DFT results

According to r2SCAN meta-GGA, the (51-1) face of HfZr2 (space group C2/m) has a γ_surf of 1.91 J/m^2.